DFT results

PbBr₂, antimony at the lead position (Sb_Pb) in a sheet, 11.1% Sb substitution by HSE06 => calculated widest gap near the Fermi level 2.568 eV, calculated gap between filled and empty levels 0.463 eV, largest spin moment on one atom 0.294 μB
ordered AlP₀.₅As₀.₅ in R3m, +1.2% biaxial strain in the (0001) plane ({111} of the parent cubic lattice) by PBE => calculated widest gap near the Fermi level 1.490 eV, calculated gap between filled and empty levels 1.490 eV
ordered Mg₀.₅Zn₀.₅O in P3m1, neutral vacant zinc site (Va_Zn), 36-atom simulation cell by HSE06 => calculated widest gap near the Fermi level 2.595 eV, calculated gap between filled and empty levels 0.029 eV, net spin moment of the cell 2 μB, largest spin moment on one atom 0.380 μB; vs expt.: Mg0.5Zn0.5O (alloy): band gap 4.5 eV (film)
SnGe₂Si₃N₈ in Pm, bismuth at the germanium position (Bi_Ge) (site 1 of 2), 1 in every 4 substituted by HSEsol => calculated widest gap near the Fermi level 1.145 eV, calculated gap between filled and empty levels 0.000 eV
NiSb2O4 in P42/mbc, neutral O vacancy (next to 2 Ni and 1 Sb), 28-atom cell by PBEsol0 (remark: not the ground state) => calculated widest gap near the Fermi level 1.637 eV, calculated gap between filled and empty levels 1.637 eV, net spin moment of the cell 8 μB, largest spin moment on one atom 1.697 μB
LaYAl2O6 in R32, Bi substituting for Y, 1 in 4 by LDA => calculated widest gap near the Fermi level 3.683 eV, calculated gap between filled and empty levels 3.683 eV
Pt₂SnS₆ in P3̄m1, neutral native platinum interstitial (Ptᵢ), 36-atom simulation cell by HSE06@PBE => calculated widest gap near the Fermi level 0.666 eV, calculated gap between filled and empty levels 0.666 eV
antifluorite Rb₂S in Fm3̄m by HSE06@PBE => calculated widest gap near the Fermi level 2.873 eV, calculated gap between filled and empty levels 2.873 eV
ordered W₀.₇₅Mo₀.₂₅Se₂ in Pmm2, neutral antisite molybdenum on the tungsten sublattice (Mo_W) (site 1 of 3), 24-atom simulation cell by PBE+D3(BJ) => calculated widest gap near the Fermi level 0.795 eV, calculated gap between filled and empty levels 0.795 eV
ordered Ga₀.₅Al₀.₅Sb in R3m, neutral vacant antimony site (Va_Sb) (next to 1 Al and 3 Ga), 28-atom simulation cell by PBE => calculated widest gap near the Fermi level 0.408 eV, calculated gap between filled and empty levels 0.000 eV
ordered Sn₀.₅Si₀.₅O₂ in P2 by PBEsol => calculated widest gap near the Fermi level 2.526 eV, calculated gap between filled and empty levels 2.526 eV
sulphohalite (Na₆S₂O₈FCl), neutral vacant sulfur site (Va_S), 36-atom simulation cell by PBE+D3 => calculated widest gap near the Fermi level 2.216 eV, calculated gap between filled and empty levels 2.216 eV
Cd5S2Se2Te in I-4m2, neutral Se vacancy, 30-atom cell by HSE06@PBE => calculated widest gap near the Fermi level 1.418 eV, calculated gap between filled and empty levels 1.418 eV
YGa₃N₄ in P3m1, indium at the gallium position (In_Ga) (site 1 of 3), 1 in every 12 substituted by PBEsol => calculated widest gap near the Fermi level 1.430 eV, calculated gap between filled and empty levels 1.430 eV
Ge₂SiN₄ in P2₁/m, carbon at the nitrogen position (C_N) (site 3 of 4), 1 in every 16 substituted by PBE+D3(BJ) => calculated widest gap near the Fermi level 1.680 eV, calculated gap between filled and empty levels 0.467 eV
Pb3Hf3N8 in Imm2 by HSE06 => calculated widest gap near the Fermi level 0.648 eV, calculated gap between filled and empty levels 0.648 eV